[HSE12s] B19 TiAu martensite (100) surface, thickness t = 9.2 Å (remark: doubtful: the cells may be in different spin or electronic states, so their differences needn't come from the stated change): magnetization M = 0.9 μ_B/atom
[PET-OMAD-S+D3(BJ) (machine-learned potential)] tetragonal NaAg₂Cl₃ (100) surface [I4/mmm, #139], thickness t = 7.8 Å: E_surf = 0.6 J/m²
[r²SCAN] tetragonal Sr₄CaZn (110) surface [P4/mmm, #123], thickness t = 11.1 Å: E_surf = 0.4 J/m²
[GGA-PBEsol] tetragonal NbRh₂Al (110) surface [P4/mmm, #123], thickness t = 4.1 Å: D(E) averaged from about 0.2 eV below to about 0.2 eV above EF = 0.971 states/eV per atom
[LDA] tetragonal ordered GaP₀.₇₅As₀.₂₅ [I4̄2m, #121]: calculated largest spacing between adjacent energy levels near the Fermi level = 1.308 eV, calculated occupied-unoccupied gap = 1.308 eV; vs measured: GaP0.75As0.25 (alloy, F-43m): band gap 2.12 eV (300 K, indirect, single-crystal epitaxial film, optical measurement)
[WC] Ta2VO6 [P42/mnm], Ni substituting for V, 1 in 4 (remark: not the ground state; doubtful: the moment doesn't fit the electron count, so bands are partly filled on this k-mesh): total spin magnetic moment of the cell = 10.08 μB, maximum site-projected spin moment = 2.288 μB
[OFR2] triclinic Sn₂HgBi₂ (001) surface [P1̄, #2], thickness t = 23.0 Å (remark: doubtful: it includes the strain energy of another functional's geometry): E_surf = 0.5 J/m²
[BLYP] tetragonal KNaMoO₂F₄ (100) surface [P4/nmm, #129], thickness t = 9.0 Å: ionization potential (IP) = 6.3 eV
[r²SCAN] tetragonal La₂Ir₄CuSi₃ [P4̄m2, #115]: lattice parameter along the a axis = 4.174 Å, lattice constant c = 10.09 Å
[LDA] In2AlPAs2 [I-4m2], (100) surface, 4.2 Å film: calculated smallest direct gap = 1.676 eV
[HSE06] orthorhombic Ti₃Fe₅RuGe₃ [Imm2, #44]: isotropic shear modulus μ (Hill approximation) = 161.9 GPa, Young's modulus (Voigt–Reuss–Hill average) = 397.6 GPa, Poisson's ratio (Voigt–Reuss–Hill average) = 0.228, longitudinal wave velocity of the polycrystalline aggregate = 7.336 km s⁻¹, S-wave velocity of the polycrystalline material = 4.357 km s⁻¹, ΘD (elastic) = 626.8 K
[HSE06] HfTiGe2O8 [Imm2]: mean atomic volume = 10 Å3/atom
[GGA-PBEsol] cubic CaLaPdAu (110) surface [F4̄3m, #216], thickness t = 10.2 Å: calculated VBM–CBM gap = 0.0 eV
[LDA] triclinic Cu₂HfS₂Se [P1̄, #2], phosphorus substitutional on selenium (P_Se), 1-in-4 replacement (remark: doubtful: it includes the strain energy of another functional's geometry): substitution energy E_sub = 0.9 eV
[GGA-PBEsol] Ni2AuGa [Pmma], (100) surface, 8.9 Å film: calculated VBM–CBM gap = 0.0 eV
[HSEsol] Fr2HCl [R-3m], (11-20) surface, 14.2 Å film: calculated smallest direct gap = 3.279 eV
[N12] tetragonal Hf₃RhCo₂ (101) surface [P4/mmm, #123], thickness t = 11.9 Å (remark: doubtful): work function φ = 3.6 eV
[r²SCAN] triclinic Be₂SnSiSb₂As₂ [P1, #1]: B0 = 65 GPa
[GGA-PBEsol] rhombohedral SnGe₄SSe₄ [R3m, #160]: formation enthalpy = -0.3 eV atom⁻¹
[rMS-RPBEl] trigonal Sr₂AuIn₆ [P3̄, #147]: D(E) averaged from about 0.4 eV below to about 0.4 eV above EF = 0.466 states/eV per atom
[GGA-PBEsol] rhombohedral In₂GaAlO₆ [R3̄, #148]: reciprocal of the direction-averaged inverse hole effective mass = 1.410 m_e, isotropic shear modulus μ (Hill approximation) = 86.76 GPa, Young's modulus (Voigt–Reuss–Hill average) = 220.1 GPa, elastic stiffness c11 = 349.6 GPa, elastic stiffness c12 = 155.9 GPa, elastic stiffness c13 = 69.92 GPa
[HISS] Hf₂TiS₆, neutral vacancy on the sulfur sublattice (V_S) in a sheet, 36-atom simulation cell (remark: doubtful): calculated largest spacing between adjacent energy levels near the Fermi level = 1.954 eV
[HSE06] Pb3Sn3SSe5 [P3m1], neutral Sn vacancy (site 1 of 3), 36-atom cell: calculated largest spacing between adjacent energy levels near the Fermi level = 0.422 eV
[HSE06] orthorhombic RbCu₂I₃ (100) surface [Pnma, #62], thickness t = 13.9 Å: E_surf = 0.1 J/m²
[HSE06] LaNb2Al4 [I4/mmm], neutral La-on-Nb antisite, 28-atom cell, from the pure elements (remark: doubtful: it includes the strain energy of another functional's geometry): E_form = 1.2 eV
[r²SCAN] tetragonal Ti₄Ru₅Si (110) surface [P4/mmm, #123], thickness t = 8.6 Å: work function φ = 4.6 eV
[r2SCAN+D3(BJ)] orthorhombic Na₅WNO₄ [Cmc2₁, #36], carbon substitutional on nitrogen (C_N), 1-in-4 replacement: total spin magnetic moment of the cell = 1 μB, maximum site-projected spin moment = 0.403 μB
[HSE06] tetragonal LaScZn₂ [P4/mmm, #123], calcium substitutional on lanthanum (Ca_La), 1-in-8 replacement (remark: doubtful: it includes the strain energy of another functional's geometry): substitution energy E_sub = 0.2 eV
[GGA-PBEsol] Ce₂Ru₂Al, thin film exposing the (010) face, about 10 Å thick, with lutetium in place of the outermost cerium (remark: doubtful: the cells may differ in a second way, such as a distortion that only some of them made, so their differences needn't come from the stated change): work function φ = 3.1 eV
[GGA-PBEsol] trigonal MgCd₃STe₃ (112̄0) surface [P3m1, #156], thickness t = 8.9 Å: E_surf = 0.2 J/m²
[HSE06+D3] monoclinic KSnFBr₂ [P2₁/m, #11], isolated sheet, 1 layer thick: average distance from each atom to its closest neighbor = 2.560 Å, separation of the outermost nuclei along the surface normal = 6.194 Å, lattice parameter along the a axis = 4.248 Å, b-axis lattice constant = 7.838 Å
[r²SCAN] Zr2TaC2 [C2/c], neutral Zr interstitial, 30-atom cell, from the pure elements: E_form = 4.8 eV